DFT results

formula, system, method, remark, valence band maximum below the vacuum level [eV]
MoS2, "sheet, +1.2% biaxial strain in its plane", DFT-PBE, -, 5.84
In2AlGaSe2Te2, sheet, SCAN, doubtful, 5.97
ZrSSe, "isolated sheet, +0.5% biaxial strain in its plane", HSE06@PBE, doubtful, 6.29
GaSe, "sheet, +1.2% biaxial strain in its plane", AM05, -, 5.71
GeWTe3, sheet, DFT-PBEsol, -, 4.38
Zr2N2ClBr, isolated sheet, DFT (r2SCAN), doubtful, 6.89
W2MoS4Se2, "isolated sheet, +4% biaxial strain in its plane", MS2, doubtful, 5.81
NiIBr, "isolated sheet, +1% biaxial strain in its plane", DFT-PBEsol, doubtful, 5.00
WTe2, isolated sheet, DFT-PBEsol, -, 4.75
In2GaAlSe6, "isolated sheet, +6% biaxial strain in its plane", revPBE+D3(BJ), -, 5.84
Sb2Te3, "isolated sheet, +1% biaxial strain in its plane", DFT (LDA), -, 5.18
ordered In0.5Ga0.5S, "isolated sheet, -1.5% uniaxial strain in its plane, at right angles to a shortest lattice vector", MS2, doubtful, 6.39
ZnSn3O4, sheet, DFT-PBE, doubtful, 5.23
InS, "isolated sheet, +0.8% biaxial strain in its plane", hybrid DFT (HSE06), -, 6.89
PtSSe, "sheet, +3% biaxial strain in its plane", DFT-PBEsol, -, 5.84
Zr3S5Te, isolated sheet, PBE+SOC, -, 5.05
PbO, "isolated sheet, +2% biaxial strain in its plane", DFT (LDA), -, 4.87
BN, isolated sheet, DFT-PBE, -, 5.82
AsSbSTe2, "sheet, +0.8% biaxial strain in its plane", HSE06+D3(BJ), doubtful, 6.05
GeSb2S4, isolated sheet, DFT-PBEsol, doubtful, 5.03
Mg2SnBr6, "isolated sheet, +0.8% biaxial strain in its plane", DFT-PBE, -, 6.40
LaTe2I2, sheet, DFT-PBEsol, -, 5.70
HfSnS2Se2, "isolated sheet, +0.5% uniaxial strain along a shortest lattice vector", DFT (r2SCAN), doubtful, 6.28
InOCl, "sheet, -1.2% biaxial strain in its plane", optB88-vdW, -, 7.82